DFT-LDA predicts that PtPdNi2Si2Ge2 [#6] (remark: doubtful: it includes the strain energy of another functional's geometry) has an alloy formation enthalpy from the Pm parent compounds PtPdNi2Ge4 and PtPdNi2Si4 of 9.705 meV atom⁻¹.